Calculated properties

DFT (r2SCAN) gives a Ga atom (with a share of the trapped electrons; neighbours O at 1.89, 1.90 and 1.91 Å; nearest metal Ga at 2.37 Å; 2.28 Å from the defect) at interstitial H (charge -1; as a hydroxyl; nearest metals Ga at 2.3 Å, Ga at 2.6 Å, In at 2.9 Å, Ga at 2.9 Å and Zn at 3.0 Å) in InGaZnO₄ (amorphous, quench rate = 270 K/ps) (remark: not checked against measurements; a learned potential made the glass; metals trap two of the electrons, and in HSE06 such forms are almost never as stable as charge +1; includes a lasting rearrangement of the glass; without the cell's charged background, about 0.2 eV higher per unit of positive charge; with the core hole its sign may differ) an initial-state Ga 1s core-level binding energy shift relative to the Ga average in the defect-free film of 0.39 eV and an initial-state ΔBE(Ga 1s) vs. the same atom without the defect of -0.24 eV.
ωB97M-V//r2SCAN+rVV10 predicts that (benzene)(1,3-cyclohexadiene)ruthenium adsorbed on a full inhibitor layer of (dimethylamino)trimethylsilane (bound by SiMe3(NMe2) + H* → SiC3H9* + C2H7N; 0.7 per nm²) on methylated amorphous SiO₂ with 2.8 × 10¹⁴ Si-CH₃/cm² and 1.4 × 10¹⁴ OH/cm² (SiOCH model) (1.45 nm² cell) (remark: not checked against measurements; one patch of a glass that a learned potential made; the slab may have a lower form) has an energy change on adsorption of the intact molecule (negative if bound) of -0.72 eV.
DD-PBE0 on HSE06 geometries gives substitutional Au (Au_Si) in Si (charge 0, spin 1/2, about C1 symmetry, nucleus: Si with 3 Si at 2.30 to 2.36 Å and 1 Au at 2.38 Å, 3.95 Å from the atom with the most spin) (remark: not the lowest state that a search found; the ground state is unsure) an atomic spin population (Voronoi partitioning) of 0.042 electrons.
r2SCAN+rVV10//rev-vdW-DF2 gives the reaction Ru(dmpd)2(g) + 28 N2O(g) → Ru(s) + 14 CO2(g) + 11 H2(g) + 28 N2(g) (dmpd: 2,4-dimethylpentadienyl) (remark: this method missed its lab check, putting depositions too far uphill) an electronic energy of reaction of -64.21 eV, a ΔG_rxn (200 °C, each gas at 1 bar) of -83.38 eV, a ΔG_rxn (300 °C, each gas at 1 bar) of -86.70 eV and a ΔG_rxn (400 °C, each gas at 1 bar) of -90.10 eV.